First-principles data

With r2SCAN meta-GGA, we obtain for MgSc₂In (P4/mmm, No. 123) an atomic volume of 22.4 Å³ per atom.